Computed values

We ran r²SCAN+rVV10 on initially bare ZrN(100), after replacing 4.8 N per nm² by 2 O each (0.84 nm² cell) (remark: a rebuilt layer, which a real surface needn't reach; from a provisional projection) and found that its mean O-Zr ICOHP for added O bonded to 2 Zr is -6.36 eV and its average O–Zr ICOBI of added O atoms coordinated to 2 Zr is 0.92.